Computed values

We ran MEAM (force field) on the (001) tetragonal Fe4Mn surface in I4/mmm (7.0 Å thick) and found that its surface energy γ is 2.5 J/m^2. When cubic Cl6NaRb2Y in Fm-3m is calculated with PBEsol, the heat of formation is -2.1 eV per atom. When germanium incorporated on the indium sublattice (site 1 of 2) in rhombohedral Br3CsIn in R-3 (substitution level 1/6) is calculated with r2SCAN (remark: doubtful: the moment doesn't fit the electron count, so bands are partly filled on this k-mesh), the total spin moment per cell is 0.556 μ_B and the highest spin moment of any atom is 0.071 μ_B. We ran LDA on the (001) rocksalt strontium monosulfide surface in Fm-3m (9.0 Å thick) and found that its ionization potential (IP) is 4.8 eV. We ran rVV10 on an atomically thin sheet of monoclinic I4TiZr in Cm (1 ML) and found that its heat of formation is -1.0 eV per atom. We ran HSE06 on Al5GaN2P3As in Cm and found that its calculated bandgap energy is 1.0 eV. We ran r2SCAN on hexagonal lanthanum yttriate in P6/mmm and found that its length of lattice vector a is 6.125 Å and its length of lattice vector c is 6.340 Å. When the (11-20) rhombohedral BaMgPdSr surface in R3m (4.6 Å thick) is calculated with HSE06, the density of states within about 0.2 eV of the Fermi energy is 0.443 states/eV per atom. We ran HSE06 on the (100) surface of BaSbO2Cl in Cmcm (5.8 Å film) and found that its calculated bandgap energy is 3.3 eV. We ran HSE06 on aluminum incorporated on the zinc sublattice (site 3 of 3) in rhombohedral HgTe4Zn3 in R3m (16.7% Al-doped) (remark: doubtful) and found that its calculated max. energy gap near EF is 0.354 eV. We ran PBEsol on orthorhombic As2La3P in Immm and found that its density of states within about 0.2 eV of the Fermi energy is 0.118 states/eV per atom. When Ta2CrFe2Ru in C2/m is calculated with SevenNet-l3i5 (machine-learned potential), the average volume per atom is 14 Å3/atom. When phosphorus incorporated on the germanium sublattice (site 1 of 5) in trigonal Ge5Si2Sn5 in P3m1 (substitution level 1/15) is calculated with LDA (remark: doubtful), the ΔE_sub is 0.3 eV. We ran PET-OMat-S (machine-learned potential) on hexagonal InLa6Sn2 in P-62m and found that its lowest zone-center optical phonon frequency (negative if imaginary) is 31.89 cm-1. We ran WC on a neutral Ba interstitial in BaCdOPo in P63mc (32-atom cell, from the pure elements) (remark: doubtful: it includes the strain energy of another functional's geometry) and found that its E_form is 1.7 eV. When the (100) tetragonal InNp2Pt2 surface in P4/mbm (3.8 Å thick) is calculated with PBEsol, the surface energy γ is 1.6 J/m^2.